rev-vdW-DF2 run on C2H5 adsorbed on Rh(111) precovered with 3.0 PF3 per nm², 1.01 nm² cell finished: d(C_ads–Rh_surf), shortest = 2.10 Å, longest C-H bond length in the adsorbate = 1.11 Å, length of the C–C bond in the adsorbed state = 1.51 Å